Computed values

Al2As2Mg [R-3m]; PBE; lattice parameter a: 3.906 Å; unit-cell edge length c: 24.89 Å; D_calc: 3.457 g cm⁻³; avg. NN distance rNN: 2.583 Å
ClRb [Fm-3m], on the lattice of KCl; GW (G₀W₀@PBE); calculated lowest direct bandgap: 8.227 eV [expt.: unstrained ClRb (Fm-3m): band gap 8.29 eV]
Cr4CuS8V [F-43m]; MACE-MPA-0 (machine-learned potential) (remark: not the ground state); average volume per atom: 17.8 Å^3/atom
Ga4Te2SeS [Pm]; LDA; conduction-band effective mass: 0.28 m_0
N2SbZr2 [I4/mmm], at 2 GPa; LAK; average volume per atom: 18.1 Å^3/atom
MnTe [I-4m2]; LDA; net spin moment: 0.00 μB/atom
GeTiO3 [P4mm]; LDA; calculated lowest direct bandgap: 2.626 eV
cubic O3Re, at 15 GPa; revPBE (remark: doubtful); density of states within about 0.2 eV of the Fermi energy: 0.208 states/eV per atom
Bi2MnSe2Te2, ultrathin sheet; PBE; conduction band minimum below the vacuum level: 4.56 eV
Ge5PbSi4 [I-4m2], -2% biaxial strain in the (001) plane; GFN1-xTB (tight binding); calculated energy band gap: 0.00 eV
KI [Pm-3m]; PBEsol; orientationally averaged electronic relative permittivity εr,∞: 3.399; zero-frequency electronic refractive index (directional average): 1.844; signed birefringence (nε − nω): 0.000 [expt.: KI (B1, Fm-3m): refractive index 1.6666 (at 589 nm); KI (rock-salt, Fm-3m): electronic permittivity 2.69 (square of optical refractive index)]
Hf2O8SiZr [R3m]; PBE; conduction-band effective mass: 1.32 m_0
HfO8Ti2Zr [C222]; r2SCAN (remark: doubtful); hole effective mass mh* harmonically averaged over directions: 2.740 m_0
BaPbSn2O6 [Amm2], +3% biaxial strain in the (001) plane, other dimensions held; PBE; elastic strain energy: 22.08 meV per atom; ⟨σ∥⟩ (tension positive): 7.827 GPa
Ge2Sb2Te5 [Cm], +1.2% uniaxial strain along [001]; PBEsol; largest Te–ligand distance in the first coordination shell: 3.239 Å; mean strain normal to the load axis: -0.171 %
In2Ga6TeSe7 [P3m1], +5.4% shear strain between [1-100] and [0001]; PBE+D3(BJ); hole effective mass mh* harmonically averaged over directions: 0.148 m_0; elastic strain energy: -0.547 meV per atom; shearing stress: -0.146 GPa